Within PBEsol, a neutral Al vacancy in Al2S3 (I41md) (40-atom cell) is found to have a net spin moment of the cell of 1 μB and a largest spin moment on one atom of 0.312 μB.

Within PET-OMat-S (machine-learned potential), Zn at the Al position (Zn_Al) in Ta2AlC MAX phase (1 in every 8 substituted) is found to have a substitution energy of 0.55 eV.

orthorhombic NbTa5W3 (Imm2) was studied in r2SCAN, where its density equals 16.54 g/cm³, its mean distance to the nearest neighbour equals 2.785 Å, its lattice constant a equals 3.244 Å, its lattice constant b equals 9.747 Å, its lattice constant c equals 9.839 Å and its mean distance from W to its 8 nearest neighbours equals 2.787 Å.

Within PBEsol, a neutral missing As atom (v_As) in hexagonal RbPbAs (P63mc) (pure-element reservoirs, 24-atom supercell) (remark: doubtful: the cell, or its vacuum, may be too small for this result) is found to have a formation energy of 1.26 eV.

B at the Ge position (B_Ge) in rutile GeO2 (P42/mnm) (B doping level: 6.25%) was studied in r2SCAN+D3(BJ), where its net spin moment of the cell equals 0.995 μB and its largest spin moment on one atom equals 0.237 μB.

Be at the Co position (Be_Co) in L12 TaCo3 (Be doping level: 16.7%) was studied in r2SCAN, where its mean distance from the doped site to its 12 nearest neighbours equals 2.540 Å and its change in volume per atom equals -0.866 %.

Within r2SCAN, N at the O position (N_O) (next to 4 Zn) in tetragonal MgZn7O8 (I-42m) (1 in every 16 substituted) (remark: doubtful) is found to have a calculated widest gap near the Fermi level of 1.037 eV.

Within HISS, orthorhombic Nb8Ge(010) surface (Fmmm) (9.7 Å thin film) is found to have a calculated band gap of 0.00 eV.

monoclinic Ag2B2SSe3(100) surface (C2) (9.0 Å thin film) was studied in HSE06, where its mean distance to the nearest neighbour equals 2.089 Å, its distance between the film's outermost nuclei equals 9.182 Å and its shortest distance between two atoms equals 1.881 Å.

The (110) surface of Sc3TiIr4 (P4/mmm) (6.6 Å film) was studied in HSE06 (remark: doubtful), where its density of states within about 0.2 eV of the Fermi level equals 0.475 states/eV per atom.

Within rev-vdW-DF2, LuPd2Si2 (I4/mmm) is found to have a density of states within about 0.4 eV of the Fermi level of 0.486 states/eV per atom.

Mn at the Ti position (Mn_Ti) in tetragonal TiNb2Al2 (P4/mbm) (1 in every 6 substituted) was studied in PBEsol (remark: doubtful), where its net spin moment of the cell equals 1.738 μB.

CaCu3S3 (R-3) was studied in r2SCAN+SOC, where its density of states within about 0.4 eV of the Fermi level equals 0.633 states/eV per atom.

Within vdW-DF2, cubic CoNiZn2(110) surface (Fm-3m) (6.0 Å thin film) is found to have a magnetic moment of 0.20 μB per atom.

Within r2SCAN, rhombohedral Ba2IrNiZn6(10-10) surface (R-3m) (7.6 Å thin film) is found to have a mean distance to the nearest neighbour of 2.527 Å, a distance between the film's outermost nuclei of 7.381 Å and a shortest distance between two atoms of 2.312 Å.

B at the C position (B_C) (site 1 of 6) in trigonal Ta2Mo3CrC6 (P3m1) (1 in every 24 substituted) was studied in r2SCAN, where its lattice constant a equals 2.933 Å, its lattice constant c equals 16.81 Å, its mean distance from the doped site to its 6 nearest neighbours equals 2.244 Å and its change in volume per atom equals 0.422 %.